Computed values

r2SCAN+U gives HfV5O14 (Pca21) a formation energy of -2.6 eV atom⁻¹.
r2SCAN+rVV10, with faces that a learned potential relaxed and DFT didn't gives NaCu2SbSe4 (I-42m) a nanoparticle formation energy ΔEf at a size of 5 nm, using slab models relaxed only with a machine-learned interatomic potential of -0.327 eV atom⁻¹.
r²SCAN gives TiV3Ni12 (P4/mmm) a formation energy of -0.3 eV atom⁻¹.
r²SCAN predicts that CuVMo3S8 (Pnma) has a magnetization M of 0.0 Bohr magnetons per atom.
r²SCAN predicts that Tc5CoGe2 (Amm2) has a max. atomic moment of 1.86 Bohr magnetons, a Js of 0.00 T, an unsigned degree of spin polarisation at EF of 0.00 % and an energetic preference for ferromagnetism over the lowest-lying alternative ordering of -8 meV per magnetic atom.
r²SCAN gives NaRh6In5 (C2/m) a magnetization M of 0.0 Bohr magnetons per atom.
HSEsol predicts that Li17MnTiTa17O36 (Cm) (remark: the magnetic order is undecided) has a max. atomic moment of 4.11 Bohr magnetons and a Js of 0.09 T.
r²SCAN predicts that LiCo3Al4 (Im-3m) has a density ρ of 5.13 g cm⁻³, a decomposition energy (negative if stable) of 59 meV/atom, a cohesion energy of 4.16 eV atom⁻¹ and an electronic density of states at the Fermi level N(EF) of 0.34 per eV per atom.
RPBE predicts that a LaOs2Si(010) slab (Cmcm) (remark: on the La side of (010), next to La) has a RPBE activation energy for N2 dissociation from the gas phase of 0.19 eV.
r2SCAN+rVV10 predicts that TlGe2PH4Cl6 (P21) has a computed band gap of 3.5 eV.
r²SCAN predicts that ordered V3Ge0.5Si0.5 (Pm-3) has a density ρ of 6.48 g cm⁻³, a decomposition energy (negative if stable) of -1 meV/atom, a cohesion energy of 5.02 eV atom⁻¹ and an electronic density of states at the Fermi level N(EF) of 1.13 per eV per atom.
r²SCAN predicts that a Hf2TaW3(11-20) slab (P6_3/mmc) has a workfunction of 3.9 eV.
r²SCAN gives a NaHf2Ta4Bi2(001) slab (I4/mmm) an E_surf of 0.4 J m⁻².
HSE06+D3 predicts that AgZn2InTe4 (I-42m) has a formation energy of -0.4 eV atom⁻¹.
r²SCAN predicts that Ba5In3HfNb3O18 (C2/m) has a bulk modulus B0 of 161 GPa.
r²SCAN gives Zr3N (R-3c) an atomic volume of 18 Å³/atom.
r²SCAN predicts that Zr2GaBi2Sb (P-4m2) has a magnetization M of 0.0 Bohr magnetons per atom.
r²SCAN predicts that a TiWC2(10-13) slab (P6_3/mmc) has an E_surf of 2.9 J m⁻².
r²SCAN gives EuMg7Ga8Al8O32 (C2) a G of 107 GPa and a tensile modulus of 272 GPa.
r2SCAN (on a learned potential's structures, which DFT didn't relax again where its forces were small, with any size correction from that potential's own relaxations) predicts that PrAcAl2O6 (R32) (ion: H, by: interstitial, directions: 3) (remark: here with no correction for the supercell's size) has a 3D migration barrier of interstitial H of 0.28 eV.
r²SCAN predicts that In2TeO5 (Pnma) has a bulk modulus B0 of 137 GPa.
a learned potential, on a structure that the potential relaxed and DFT didn't gives TaNi5Se2 (I4/mmm) a MLIP-relaxed volume (no DFT relaxation) of 14.83 Å³/atom, a MLFF formation energy E_form of the MLFF-optimised structure without DFT re-optimisation of -0.354 eV atom⁻¹ and a ΔE_MLIP vs. competing phases (MLIP-relaxed, not DFT-relaxed) of 25 meV/atom.
r²SCAN gives a Ru2O5(11-1) slab (C2/c) a workfunction of 6.6 eV.
r²SCAN gives Rh2Th2O7 (Fd-3m) a magnetization M of 0.0 Bohr magnetons per atom.